compound & space group & case & theory & remark & result & measured \\
\hline
anatase TiO2 with 1 Ca for Ti and 2 Ta for Ti in 8 formula units & - & lowest arrangement found, stress-free, space group P1, the ideal anatase cell's axes a ≤ b, single domain at 0 K and fixed strain & DFT (PBEsol) & the same calculation in r2SCAN+rVV10 missed its lab check; the field probably drives it into or near another form; the cell is polar, so this may be a frozen ferroelectric's response & secant permittivity along b between ±1 MV/cm 93.4; P_ind along b (E = 1 MV/cm, stiffer sense) 5.06 μC/cm2; stored energy density ∫E dP from 0 to 1 MV/cm along b, on the stiffer side of the P–E curve 2.59 J/cm³; electric-field-induced polarisation under 1 MV/cm in the more polarisable sense of the b axis 11.31 μC/cm2; ESD at 1 MV/cm along b (softer bias polarity) 6.78 J/cm³ & - \\
COOH* dissociation into CO* and OH* on Ir(211) & - & - & harmonic transition-state theory on rev-vdW-DF2 & this method missed its lab check on barriers & log10 of the forward rate constant in s⁻¹ at 200 °C 9.3; log10 of the forward rate constant in s⁻¹ at 300 °C 10.0; log10 of the forward rate constant in s⁻¹ at 400 °C 10.6; base-10 logarithm of the per-site reverse rate constant in s⁻¹ at 300 °C and unit coverages 0.1 & - \\
amorphous In-Ga-Zn-O (In:Ga:Zn = 1:4:1) & - & In atom (bonded to 5 O; to 6 O without the defect; 2.61 Å from the defect) at an O vacancy (charge +2; the missing O was bonded to 2 In and 1 Ga; nearest metals Ga at 2.2 Å, In at 2.5 Å, In at 2.6 Å, Ga at 3.1 Å and In at 3.4 Å) & r2SCAN meta-GGA & not checked against measurements; a learned potential made the glass; without the cell's charged background, about 0.2 eV higher per unit of positive charge; with the core hole its sign may differ & initial-state contribution to the In 1s binding energy shift from the average over In atoms in the defect-free film 0.15 eV; change in the atom's initial-state In 1s binding energy on introducing the defect 0.44 eV & - \\
gas-phase dissociative ionization e⁻ + CrCp2 → CrCp⁺ + Cp + 2 e⁻ & - & - & ωB97M-V//ωB97X-D3(BJ) & not checked against measurements & thermodynamic threshold energy at 0 K 10.08 eV & - \\
non-crystalline InGaZnO₄ & - & O atom (neighbours Ga at 1.93 Å (which has 4 O), Zn at 2.01 Å (5 O), Zn at 2.06 Å (4 O), In at 2.23 Å (6 O); 3.59 Å from the defect) at an O vacancy (charge +2; the missing O was bonded to 1 In and 3 Zn; nearest metals Zn at 2.0 Å, In at 2.2 Å, Zn at 2.4 Å, Zn at 2.7 Å and Zn at 3.3 Å), smeared by 1 eV, energy axis anchored to the peak position measured for ZnO & LAK with a full core hole on r2SCAN geometries & not checked against measurements; a learned potential made the glass; includes a lasting rearrangement of the glass & X-ray absorption cross-section σ at O K-edge peak 1 of 4 1.31 Mb; X-ray absorption cross-section σ at the 2nd of 4 O K-edge peaks 0.70 Mb; absolute height of the 3rd of 4 oxygen K-edge absorption peaks 0.56 Mb; photoabsorption cross-section σ at O K-edge peak 4 of 4 0.40 Mb & - \\
C₂H₄ on fluorinated wurtzite ZnO(101̄0), surface F density 11.9 × 10¹⁴ cm⁻² & - & intact molecule, surface coverage 0.75 nm^-2 & rev-vdW-DF2//r2SCAN+rVV10 & not checked against measurements; the surface is metastable, as it has a lower form; a bond of the surface opens & E_ads (negative for stable adsorption) -0.62 eV & - \\
4H-SiC & P63mc & Co on Si's site, 4H polytype, hexagonal (h) Si site, charge -2, 3 unpaired electrons, no free-carrier scattering, 1e20 defects/cm³, 300 K, relaxation-time approximation & PBEsol (partly with r2SCAN force constants) + T-matrix and Boltzmann transport & the same calculation in r2SCAN missed its lab check on dopants that give free carriers; the defect's scattering is probably a little low; leaves out scattering by the defect's spin or reorientation; from a small supercell, whose images affect the defect strongly & frequency at which the cumulative κL reaches 50% of its total 2.6 THz; phonon mean free path ℓ at which the normalised accumulated κ is 50% 1300 nm & - \\
perovskite-structured BaSnO₃ & - & (111) epilayer with -2% biaxial strain, sp. gr. R3̄m, pseudocubic a ≤ b ≤ c & PBEsol on r2SCAN+rVV10 geometries & not checked against measurements & a-axis Born effective charge averaged over the O atoms -2.40 e; ⟨Z*bb⟩ of O -2.40 e; average Born effective charge of O along the c axis -2.40 e & - \\
(2×2)-O/Ru(0001) with 1/4 ML of O at hcp sites & - & reaction Ru(tmm)(CO)3 → C7H5O3Ru* + H* (by C-H scission, on the surface's metal atoms; Ru(tmm)(CO)3 = tricarbonyl(trimethylenemethane)ruthenium), in-plane cell area 1.01 nm² & optB88-vdW//r2SCAN+rVV10 & r2SCAN+rVV10 missed its lab check on barriers & barrier height measured from the adsorbed state 1.13 eV; saddle-point energy relative to the isolated reactants -1.36 eV & - \\
C54 TiSi2(001) with 8.3 C atoms per nm², deposited at random and annealed & - & mean of 2 samples, 157 Å² surface cell, with a the shortest axis and c the longest & r2SCAN + Boltzmann transport & this method missed its lab check on pure metals; the bare face reconstructs in this cell & diffuse scattering fraction 1 - p (0 for specular scattering) 0.812; one surface's contribution to (ρ − ρ0)d in a thick film, averaged over all current directions 13.33 μΩ cm nm; (ρ − ρ_bulk)·d per surface of a thick film, current parallel to [100] 14.56 μΩ cm nm; (ρ − ρ_bulk)·d per surface of a thick film, current parallel to [010] 12.10 μΩ cm nm & - \\
Al & Fm3̄m & pulled along [100] under a steady isostatic pressure of 4 GPa, otherwise free to deform, stress and strain zeroed after pressurization & r2SCAN meta-GGA & - & transverse strain ε⊥ orthogonal to [010] and the load under an applied tensile strain of 1% -0.3 %; transverse strain ε⊥ orthogonal to [010] and the load under an applied tensile strain of 2.5% -0.7 %; transverse strain ε⊥ orthogonal to [010] and the load under an applied tensile strain of 5% -1.4 %; transverse strain ε⊥ orthogonal to [010] and the load under an applied tensile strain of 7.5% -1.9 %; transverse strain ε⊥ orthogonal to [010] and the load under an applied tensile strain of 10% -2.4 %; transverse strain ε⊥ orthogonal to [010] and the load under an applied tensile strain of 12.5% -2.8 % & - \\
Pd & Fm3̄m & O interstitial (Oᵢ), ground-state configuration, O adjacent to 4 Pd & r2SCAN meta-GGA & run without spin, though r2SCAN would give the crystal moments & shortest O-Pd interatomic distance 1.95 Å; O offset from the nearest ideal Pd position 1.69 Å & - \\
amorphous Si₃N₄ with surface densities of 4.3 NH₂ and 4.3 NH per nm² & - & tricarbonyl(trimethylenemethane)ruthenium adsorbed on a full inhibitor layer of trichloro(propyl)silane (bound by Si(nPr)Cl3 + H* → SiC3H7Cl2* + HCl; 2.6 per nm²), supercell area 1.16 nm², p_gas = 10 Pa & transition-state theory on r2SCAN+rVV10 & not checked against measurements; one patch of a glass that a learned potential made; the slab has a lower form; with estimated vibrations & log10 θeq of the intact molecule at 250 °C, neglecting reactions -8.5 & - \\
Si DB backed by three Si atoms near the Si(001)/Al₂O₃ interface & - & 0.9 Å into the Si from interface 1, the upper (001) face of Si against Al2O3, total charge 0, reaction: Si-H → H in one of that atom's back bonds & r2SCAN + transition-state theory with a kT/h prefactor & one path at one site in one model; the same calculation in HSE06 missed its lab check & log10 of the ZPE-corrected forward rate constant in s⁻¹ at 125 °C -7.5; log10 of the ZPE-corrected forward rate constant in s⁻¹ at 400 °C 1.1; common logarithm of the zero-point-corrected back-reaction rate in s⁻¹ at 125 °C 4.6; common logarithm of the zero-point-corrected back-reaction rate in s⁻¹ at 400 °C 8.2 & - \\
indium zinc oxide (amorphous, 1 In per 1 Zn) & - & In atom (bonded to 6 O; 3.81 Å from the defect) at an O vacancy holding one H (charge -1; as H on metal; the missing O was bonded to 3 In and 1 Zn; nearest metals In at 1.7 Å, In at 2.3 Å, In at 2.5 Å, In at 2.5 Å and Zn at 3.5 Å) & HSE06 on r2SCAN geometries & such values missed their lab check, which had only other elements; a learned potential made the glass; it may ionize in a larger cell; metals trap two of the electrons, and in HSE06 such forms are almost never as stable as charge +1 & ¹¹⁵In quadrupolar coupling constant C_Q 240 MHz & - \\
gas-phase dissociative ionization e⁻ + SiMe2(vinyl) → SiMe2 + C2H3⁺ + 2 e⁻ & - & - & PBE0-D3(BJ)//ωB97X-D3(BJ) & not checked against measurements & thermodynamic threshold energy at 0 K 11.96 eV & - \\
BHF(ads) → BF(ads) + H(ads) on the Rh(211) surface & - & - & optB88-vdW//rev-vdW-DF2 & the same calculation in rev-vdW-DF2 missed its lab check; the saddle is mainly another motion than the bond's breaking & ETS − EIS, with the adsorbed reactant as initial state 0.02 eV & - \\
S in place of N at the 180° domain wall on (10-10) in wurtzite AlN & - & the zigzag inversion boundary IDB*, charge +1, one defect per 93 Å² of wall & r2SCAN on r2SCAN+rVV10 geometries & not checked against measurements; uncorrected for its images' field, which can attract the wall & magnitude of ΔE between the domains on either side of the wall 0.000 eV & - \\
methylated amorphous SiO2 (a model of SiOCH), with 2.8 Si-CH3 and 1.4 OH per nm² & - & reaction HCOOH → CH2O2(CH3)* (in which the surface's Si-C bond parts, with what it took from the surface in brackets), 1.45 nm² cell, gas at 10 Pa & transition-state theory on HSE06-D3(BJ)//r2SCAN+rVV10 & r2SCAN+rVV10 missed its lab check on sticking probabilities; one patch of a glass that a learned potential made; the slab may have a lower form; with estimated vibrations & base-10 logarithm of the per-site net rate in s⁻¹ at 150 °C, assuming no competing reactions -30.8; base-10 logarithm of the per-site net rate in s⁻¹ at 250 °C, assuming no competing reactions -25.1; base-10 logarithm of the per-site net rate in s⁻¹ at 350 °C, assuming no competing reactions -21.2; base-10 logarithm of the per-site net rate in s⁻¹ at 450 °C, assuming no competing reactions -18.4 & - \\
Si-I & - & Tc interstitial (Tcᵢ), spin magnetic moments of 0 and 1 μB in charge states +1 and 0, respectively & r2SCAN meta-GGA & such values missed their lab check & reorganization energy in charge state +1, from the optimized geometry of charge state 0 0.02 eV; electron–phonon coupling strength (Huang–Rhys factor) in charge state +1, from the geometry of charge state 0 0.52; 1D effective phonon energy ħΩ, charge +1, +1/0 CCD 29 meV; reorganization energy in charge state 0, from the optimized geometry of charge state +1 0.02 eV; electron–phonon coupling strength (Huang–Rhys factor) in charge state 0, from the geometry of charge state +1 0.52; 1D effective phonon energy ħΩ, charge 0, +1/0 CCD 29 meV & - \\
the Σ3 (112)[1-10] symmetric tilt grain boundary (coherent twin) in bcc W & - & - & r2SCAN meta-GGA & this method missed its lab check & grain boundary energy 0.831 J/m2; areal excess volume 0.09 Å & - \\
palladium selenide (PdSe) & P4₂/m & - & r2SCAN meta-GGA & - & a-axis lattice constant 6.788 Å; lattice constant c 6.961 Å & a = 6.72, c = 6.9 Å (tetragonal) \\
indium gallium oxide (amorphous, 1 In per 1 Ga) & - & O atom (bonded to 1 In and 2 Ga; 1.61 Å from the defect) at interstitial H (charge -1; as a hydroxyl; nearest metals Ga at 2.4 Å, Ga at 2.5 Å, Ga at 2.5 Å, Ga at 2.8 Å and In at 2.9 Å) & LAK on r2SCAN geometries & such values missed their lab check; a learned potential made the glass; it may ionize in a larger cell; metals trap two of the electrons, and in HSE06 such forms are almost never as stable as charge +1; includes a lasting rearrangement of the glass & ¹⁷O quadrupole coupling C_Q (eQV_zz/h) 3.80 MHz & - \\
monoclinic HfO₂ (P21/c) alloyed with Zr at 25% of the metal sites & - & zero stress, one Hf₂₄Zr₈O₆₄ special quasirandom structure (SQS) & r2SCAN+rVV10 & - & average Bader charge per Zr atom 2.68 e; average Bader charge per Hf atom 2.72 e; average Bader charge per O atom -1.36 e & - \\
gaseous Mo(CF3)F5 & - & - & PBE0-D3(BJ) & - & central-atom-to-ligand Mo-C distance 2.222 Å; shortest centre–ligand Mo–F bond length 1.812 Å; longest center-to-ligand Mo-F distance 1.828 Å; intrinsic atomic orbital (IAO) charge of the central Mo atom 2.13 e; QTAIM charge on the central Mo 2.96 e & - \\
solid Mo(C5Me5)(NtBu)Cl2 & - & molecular solid, SG P212121, 4 f.u./primitive cell & PBE0-D4//rev-vdW-DF2 & the same calculation in rev-vdW-DF2 missed its lab check on differences between like compounds & ΔE_sub (static, no vibrations) 102.1 kJ/mol; Δ_subH at 298 K (approximated by static Δ_subE − 2RT) 97.2 kJ/mol; D4 term of the sublimation energy excluding zero-point and thermal effects 98.3 kJ/mol & - \\
Ta(NH₃)Br₅* → Ta(HBr)(NH₂)Br₄* on the N-terminated ε-TaN(101̄1) surface & - & - & optB88-vdW//rev-vdW-DF2 & the same calculation in rev-vdW-DF2 missed its lab check; the path may rise further; only an estimate, as no saddle converged; the top lies below the separated reactants or products & ETS − EIS, with the adsorbed reactant as initial state 0.21 eV & - \\
alpha-GaN & - & N-site H (H_N), 1×10²⁰ cm⁻³ neutral defects, hydrogen relaxed off-site into a vacancy–interstitial-like configuration, averaged over crystal directions & PBEsol (partly with r2SCAN force constants) + T-matrix and Boltzmann transport & the same calculation in r2SCAN missed its lab check; from a small supercell, whose images affect the defect strongly & phononic thermal conductivity kph at 200 K 106 W/(m K); phononic thermal conductivity kph at 400 K 65.4 W/(m K); phononic thermal conductivity kph at 600 K 49.4 W/(m K) & - \\
bare Co(0001) & - & ordered monolayer of the amine C18H39N (R-NH2 → RNH2*, R = octadecyl), 4.76 molecules per nm², 1 per cell & rev-vdW-DF2 & this kind of calculation missed its lab check; such changes were mostly too negative & WF shift vs. uncoated substrate -2.97 eV & - \\
Hf₀.₅Zr₀.₅O₂ in the monoclinic P21/c phase with cation-site fractions of 6.25% Al and 3.12% Ce and a compensating O-site vacancy fraction of 1.56% & - & zero stress, one Zr₁₅Hf₁₄Al₂CeO₆₃ special quasirandom structure (SQS) & r2SCAN+rVV10 & not checked against measurements & BH 184 GPa; isotropic aggregate shear modulus, (GV + GR)/2 94 GPa & - \\
one additional H atom incorporated in an amorphous Pd₇₈Cu₆Si₁₆ matrix & - & not ZPE-corrected, lowest-energy site of one cell, surrounding Pd atoms at 1.81, 1.83, 1.86 and 2.23 Å & r2SCAN meta-GGA & this method missed its lab check on diffusion barriers; a lowest site has an imaginary mode, so a lower one may exist; a learned potential made the glass & absorption energy per atom at the most stable site relative to H₂ gas -0.12 eV & - \\
diamond (C) & - & substitutional Ru atom (Ru_C), spin magnetic moments of 0 and 1 μB in charge states 0 and -1, respectively & DD-r2SCAN & such values missed their lab check & reorganization energy in charge state 0, from the optimized geometry of charge state -1 0.36 eV; electron–phonon coupling strength (Huang–Rhys factor) in charge state 0, from the geometry of charge state -1 10; 1D effective phonon energy ħΩ, charge 0, 0/-1 CCD 36 meV; reorganization energy in charge state -1, from the optimized geometry of charge state 0 0.29 eV; electron–phonon coupling strength (Huang–Rhys factor) in charge state -1, from the geometry of charge state 0 8.9; 1D effective phonon energy ħΩ, charge -1, 0/-1 CCD 32 meV & - \\